First-principles data

TiO₂ (titanium dioxide) (P4₂/nmc)
functional: HSE06
computed energy gap: 4.08 eV
lab value: TiO2 (TiO2(B)): band gap 3.0 eV (n-type)

r-BN (R3m), sheet, 4 layers
functional: LDA
cleavage energy Ecl: 0.17 J m⁻²

Ga₂B₄N₃P₃ (Cm)
functional: PBEsol
average DOS within approximately ±0.4 eV of the Fermi level: 0.059 states/eV per atom

ordered Hf₀.₈Zr₀.₂N (C2/m), neutral interstitial H (Hᵢ), 30 atoms per supercell
functional: PBEsol
average DOS within approximately ±0.4 eV of the Fermi level: 0.290 states/eV per atom

ordered Si₀.₀₆₂₅Ge₀.₉₃₇₅ (P3m1), Bi-on-Ge substitution (BiGe) (site 2 of 15), doped with 6.67% bismuth
functional: PBEsol
lattice parameter a: 4.039 angstrom
lattice parameter c: 27.14 angstrom
average distance from the dopant site to its 4 nearest neighbors: 2.754 angstrom
ΔV_atom/V_atom: 5.364 %

Li₂AuGa (110) (F4̄3m), film 6.5 angstroms in thickness
functional: r²SCAN
avg. NN distance rNN: 2.574 angstrom
film thickness measured between the outermost atomic centers: 4.673 angstrom
minimum distance between any two atoms: 2.488 angstrom

ordered Hf₀.₂₅Zr₀.₂₅Ti₀.₅Si₀.₇₅Ge₀.₂₅ (Pm)
functional: SCAN
remark: doubtful: it includes the strain energy of another functional's geometry
enthalpy of mixing ΔH_mix from the Pm end members HfTi₃Si₃Ge and HfZr₃Si₃Ge: 15.78 meV per atom

GaTe, sheet
functional: r²SCAN
lattice parameter a: 4.097 angstrom
b: 23.63 angstrom
avg. NN distance rNN: 2.547 angstrom
thickness t measured between outermost atomic centres: 5.389 angstrom
average nearest-neighbor distance around Te (CN = 3): 2.675 angstrom

ordered PtSe₀.₅Te₁.₅ (010) (Cm), film 4.0 angstroms in thickness
functional: r²SCAN
electron work function: 4.25 eV

θ-Al₂Cu (101) (I4/mcm), film 5.6 angstroms in thickness
functional: r²SCAN
average DOS within approximately ±0.2 eV of the Fermi level: 0.283 states/eV per atom

Heusler Ni₂MnSn (110), film 6.3 angstroms in thickness
functional: PBEsol
E_surf: 1.51 J m⁻²

Al6SbAs4P (Cm)
functional: PBEsol
hole effective mass mh* harmonically averaged over directions: 0.285 mₑ
GH: 37.03 GPa
Young's modulus E in the Hill approximation: 94.55 GPa
largest normal-mode wavenumber at the simulation cell's Brillouin-zone center: 401.3 1/cm
VRH Poisson's ratio: 0.277
estimated Vickers hardness (empirical correlation): 5.591 GPa

SnSb₂Te₄ (R3̄m), two-dimensional structure, 1 monolayer
functional: r²SCAN+rVV10
E_vac − E_VBM: 4.95 eV

cubic potassium antimonide (110) (Fm3̄m), film 14.5 angstroms in thickness
functional: MACE-MPA-0 (machine-learned potential)
E_surf: 0.22 J m⁻²

DyLuZn₁₇ (R3m)
functional: PBEsol
theoretical density: 8.393 g/cm³
avg. NN distance rNN: 2.578 angstrom
lattice parameter a: 8.777 angstrom
lattice parameter c: 12.89 angstrom
average nearest-neighbor distance around Lu (CN = 19): 3.207 angstrom
average nearest-neighbor distance around Dy (CN = 19): 3.212 angstrom

TiTaSi₄ (110) (F222), film 6.2 angstroms in thickness
functional: PBEsol
E_surf: 2.75 J m⁻²